Computed values

According to r2SCAN, an O atom (bonded to 1 In and 2 Ga; 3.22 Å from the defect) at an O vacancy (charge 0; the missing O was bonded to 3 In; nearest metals In at 1.9 Å, In at 2.0 Å, In at 2.1 Å, Zn at 2.9 Å and Ga at 3.4 Å) in non-crystalline InGaZnO4 formed by cooling at 3 kelvin per picosecond (remark: such values missed their lab check; a learned potential made the glass) has a ¹⁷O C_Q of 5.32 MHz and an asymmetry parameter η of the electric field gradient tensor of 0.56.